Q: What does r2SCAN give for Sr2ZnRuO6 [P21/c]?
A: The volumetric mass density is 5.94 g/cc.

Q: What does r2SCAN give for tetragonal Pd1 Ta1 V1 [P4/nmm, No. 129]?
A: The imaginary part of the dielectric constant due to interband transitions at 3 eV is 17 and the imaginary part of the dielectric constant due to interband transitions at 5 eV is 9.9.